| crystal | space group | functional | result |
|---|---|---|---|
| Ni9Al2As | P4/mmm | r²SCAN | elastic modulus c11 299 GPa; elastic modulus c12 155 GPa; elastic modulus c13 156 GPa; elastic modulus c33 300 GPa; elastic modulus c44 126 GPa; elastic modulus c66 133 GPa |
| LaSnTe3 | C2/m | r2SCAN+rVV10 | elastic modulus c44 1.5 GPa; elastic modulus c55 14.0 GPa; elastic modulus c66 20.6 GPa; elastic modulus c15 -1.9 GPa; elastic modulus c25 -0.6 GPa; elastic modulus c35 8.4 GPa |
| Mg3Ga2Al | Ibam | r²SCAN | elastic modulus c11 94.2 GPa; elastic modulus c12 35.5 GPa; elastic modulus c13 35.4 GPa; elastic modulus c22 118 GPa; elastic modulus c23 31.6 GPa; elastic modulus c33 86.1 GPa |
| SnSbF5 | Pbcm | r2SCAN+rVV10 | elastic modulus c44 22.1 GPa; elastic modulus c55 19.5 GPa; elastic modulus c66 6.9 GPa |
| MnIn(BO3)2 | P-1 | r2SCAN+U | elastic modulus c11 394 GPa; elastic modulus c12 134 GPa; elastic modulus c13 113 GPa; elastic modulus c22 291 GPa; elastic modulus c23 97.1 GPa; elastic modulus c33 204 GPa |
| C10H5FO3 | P-1 | r2SCAN+rVV10 | elastic modulus c45 -0.6 GPa; elastic modulus c46 -3.6 GPa; elastic modulus c56 -1.4 GPa |
| Pr2BC | C2/m | r2SCAN+rVV10 | elastic modulus c44 33.3 GPa; elastic modulus c55 18.1 GPa; elastic modulus c66 6.8 GPa; elastic modulus c15 -4.3 GPa; elastic modulus c25 -1.8 GPa; elastic modulus c35 11.4 GPa |
| NbCo4Cu | F-43m | r²SCAN | elastic modulus c11 250 GPa; elastic modulus c12 161 GPa; elastic modulus c44 73.2 GPa |
| FeOCl-type ZrNBr | - | r2SCAN+rVV10 | elastic modulus c44 10.9 GPa; elastic modulus c55 15.0 GPa; elastic modulus c66 80.7 GPa |
| Ca3MnTa3N8 | R-3m | r²SCAN | elastic modulus c11 406 GPa; elastic modulus c12 86.0 GPa; elastic modulus c13 87.1 GPa; elastic modulus c33 340 GPa; elastic modulus c44 116 GPa; elastic modulus c14 -25.0 GPa |
| C6H5N2Cl | P-1 | r2SCAN+rVV10 | elastic modulus c44 6.5 GPa; elastic modulus c55 7.3 GPa; elastic modulus c66 5.8 GPa; elastic modulus c14 1.1 GPa; elastic modulus c15 4.4 GPa; elastic modulus c16 -4.9 GPa |
| ZnS | P3m1 | r²SCAN | elastic modulus c11 130 GPa; elastic modulus c12 59.2 GPa; elastic modulus c13 45.1 GPa; elastic modulus c33 147 GPa; elastic modulus c44 30.6 GPa; elastic modulus c14 -4.4 GPa |